Simulation summary

Compound; Case; Method; Remark; Result
the aqueous cleavage of the Si-H bond of Si(OH)3-H by water; 3 further explicit waters, in pure water, associative path; ωB97M-V/SMD//B3LYP-D4; "this method missed its lab check; the change with temperature is unreliable"; "Gibbs energy barrier at 80 °C (largest rise from the reactants or any minimum reached first) 115.2 kJ/mol; log10 of the Eyring rate per bond in s⁻¹ (80 °C, in pure water) -4.2; Gibbs energy barrier at 160 °C (largest rise from the reactants or any minimum reached first) 129.0 kJ/mol; log10 of the Eyring rate per bond in s⁻¹ (160 °C, in pure water) -2.6"
Cu(100) (clean surface); ordered monolayer of the amine C8H19N (R-NH2 → RNH2*, R = octyl), 2-molecule cell, 4.51 molecules/nm²; rev-vdW-DF2; not checked against measurements; work function of the uncoated surface 4.81 eV
reaction NbCp(CO)4(g) + 2 SiHCl3(g) + 17/6 H2(g) → NbSi2(s) + 5/3 CH3CCH(g) + 4 CO(g) + 6 HCl(g); -; ωB97M-V with measured sublimation enthalpies and rev-vdW-DF2's formation energy of the solid; this method missed its lab check; reaction enthalpy at 298 K 6.68 eV
the reaction SiF* + H* → HF* + Si* on Si-terminated PtSi(011) (axes b < a < c); -; optB88-vdW//rev-vdW-DF2; not checked against measurements; reaction energy (each species adsorbed separately) 2.00 eV
silicon (001) (clean, 2x1 reconstruction); "band of the Si-N stretch of NH2 bonded to Si (mixed with the motion of the slab's own bonds; one mode per cell) at the reacting site after the step NH3(g) → NH2* + H* (at the two atoms of one dimer (bare Si and bare Si)), 2.4 nm² surface cell"; r2SCAN+rVV10; the product may have lower forms; "harmonic wavenumber 842 cm-1; harmonic wavenumber with D in place of H 796 cm-1"
C2H4 adsorbed on the clean m-HfO2(-111) surface; molecular adsorption, coverage 0.76 nm⁻²; ωB97M-V//r2SCAN+rVV10; -; adsorption energy (negative if bound) -0.69 eV
bare (110) face of molybdenum; "reaction [C6H5N]H* + InMe3 → [C6H5N]InMe2* + CH4 (InMe3 = trimethylindium) at a full inhibitor layer of aniline (bound by aniline → C6H6N* + ½ H2; 2.6 per nm²), surface cell area 1.54 nm²"; r2SCAN+rVV10; -; "Bader charge of the reacting N atom at the transition state -1.28 e; Bader charge of the reacting H atom at the transition state 0.34 e; Bader charge of the reacting In atom at the transition state 1.33 e; Bader charge of the reacting C atom at the transition state -0.39 e"
amorphous In-Zn-O with In:Zn = 5:1; "Zn atom (bonded to 4 O; 2.67 Å from the defect) at an O vacancy holding one H (charge +1; as H on metal; the missing O was bonded to 1 In and 2 Zn; nearest metals In at 1.8 Å, Zn at 2.1 Å, Zn at 2.7 Å, In at 3.6 Å and In at 3.6 Å)"; HSE06 on r2SCAN geometries; "such values missed their lab check; a learned potential made the glass"; quadrupole coupling C_Q of ⁶⁷Zn -26.3 MHz